Computed values

1. pristine RuAl(110), Ru atom (bonded to 4 C, and to 2 Ru and 2 Al of the surface) of intact adsorbed (benzene)(1,3-cyclohexadiene)ruthenium, at a coverage of 1.00/nm²: PBEsol ΔSCF on r2SCAN+rVV10 geometries (remark: not checked against measurements; partly dissociated, with a bond stretched by over 18%; at best metastable, as a reacted form is lower; less sure for a transition metal in a compound) core-level Ru 3d5/2 binding-energy shift (relative to Ru bonded to 10 C in gaseous Ru(C6H6)(chd), after adding the adsorbate-free surface's work function) -1.11 eV
2. hydroxylated α-Al2O3 (0001) facet with bridge-bonded OH at a surface concentration of 15.3/nm², Ru atom (in a molecule with no bond to the surface; bonded to 10 C) of intact adsorbed (benzene)(1,3-cyclohexadiene)ruthenium, at a coverage of 0.73/nm²: HSE06 ΔSCF on r2SCAN+rVV10 geometries (remark: not checked against measurements; less sure for a transition metal in a compound) core-level Ru 3d5/2 binding-energy shift (relative to Ru bonded to 10 C in gaseous Ru(C6H6)(chd)) -0.93 eV
3. α-cristobalite SiO2(101) surface with 4.9 Si-CH3 groups per nm², Ru atom (in O4Ru; bonded to 4 O) of reacted RuO4 (turned into CH3O4Ru (with CH3 from the slab, on Si)), at a coverage of 0.61/nm²: HSE06 ΔSCF on r2SCAN+rVV10 geometries (remark: not checked against measurements; other products may be lower; less sure, as electrons probably drifted into a level that the hole pulls down; less sure for a transition metal in a compound) Ru 3d5/2 core-level shift with respect to Ru bound to 4 O atoms in gaseous RuO4 -4.42 eV
4. W(110)-(2×1) with 0.5 ML of O in threefold hollow sites, Ru atom (in O2Ru; bonded to 2 O, and to 3 W of the surface) of reacted RuO4 (split into O2Ru (on W) and 2 × O (on W)), at a coverage of 0.88/nm²: PBEsol ΔSCF on r2SCAN+rVV10 geometries (remark: not checked against measurements; other products may be lower; less sure for a transition metal in a compound) shift in Ru 3d5/2 core ionisation energy (binding energy plus adsorbate-free surface work function) relative to ruthenium attached to 4 O in RuO4 gas -10.56 eV
5. (-111) face of monoclinic-phase HfO2 hydroxylated to 2.3 terminal and 2.3 bridging OH nm⁻² with 2.3 coadsorbed H2O nm⁻², Ru atom (bonded to 4 O, and to 2 O of the surface) of intact adsorbed RuO4, at a coverage of 0.76/nm²: PBEsol ΔSCF on r2SCAN+rVV10 geometries (remark: not checked against measurements; a bond of the surface opens; less sure, as electrons probably drifted into a level that the hole pulls down; less sure for a transition metal in a compound) Ru 3d5/2 core-level shift with respect to Ru bound to 4 O atoms in gaseous RuO4 -3.51 eV
6. Ge(100)-(2×1), with one OH and one H on each dimer, and every OH on the same side of the row, Ru atom (in HO4Ru; bonded to 4 O) of reacted RuO4 (turned into HO4Ru (with H from the slab, on Ge)), coverage 0.78 per nm²: PBEsol ΔSCF on r2SCAN+rVV10 geometries (remark: not checked against measurements; other products may be lower; less sure, as electrons probably drifted into a level that the hole pulls down; less sure for a transition metal in a compound) Ru 3d5/2 core-level shift with respect to Ru bound to 4 O atoms in gaseous RuO4 -8.03 eV